At the r2SCAN+rVV10 level, a surface Ir atom (bonded to 9 Ir, and to Cl and Si of the adsorbate; 0.1 Å above the adsorbate-free surface's top heavy atom) beside reacted Si2Cl6 (split into Cl2Si (on Ir), Cl3Si (on Ir) and Cl (on Ir)) on clean Ir(111) surface (adsorbate coverage of 0.98 per nm²) (remark: other products may be lower) shows a minimum bond distance r_min(Ir–Ir) of 2.67 Å, a maximum Ir–Ir bond length of 2.78 Å, a r(Ir_surf–Cl_ads) of 2.57 Å and a r(Ir_surf–Si_ads) of 2.87 Å.